First-principles data

Hf2Si3C5 (P3m1), +3% biaxial strain in the (11-20) plane, other dimensions held | PBEsol | average nearest-neighbor distance: 1.992 Å | minimum distance from Si to its nearest neighbors: 1.898 Å | d_max from Si to its first coordination shell: 2.033 Å
Fe3NiB2 (Fmm2), +2.25% shear strain between [001] and [100] | PBEsol | average nearest-neighbor distance: 2.118 Å | minimum distance from Ni to its nearest neighbors: 2.130 Å | d_max from Ni to its first coordination shell: 2.687 Å
Ti3C2Si (P6_3/mmc), +3% biaxial (0001) strain at constant perpendicular cell length | PBE | average nearest-neighbor distance: 2.249 Å | minimum distance from Ti to its nearest neighbors: 2.126 Å | d_max from Ti to its first coordination shell: 2.234 Å
CdMgSeTe (P4/mmm), on the lattice of HgMgSeTe | PBEsol | average nearest-neighbor distance: 2.877 Å | average of the 6 shortest interatomic distances from the Cd site: 2.901 Å